With PET-OMat-S (machine-learned potential), we obtain for a V_Au[0] center in orthorhombic Ag7Au (Pmm2) (supercell of 32 atoms, under silver-rich conditions) a defect formation energy of 0.7 eV. With revPBE, we obtain for a V_Zn[0] center (site 2 of 2) in triclinic ZnMnO2 (P1) (pure-element reservoirs, 32-atom supercell) (remark: doubtful: it includes the strain energy of another functional's geometry) a defect formation energy of 2.5 eV.